We ran r²SCAN+rVV10 on InBa7Sb2O2 (I4/mmm, No. 139) and found that its largest spin moment within a sphere is 0.27 μB.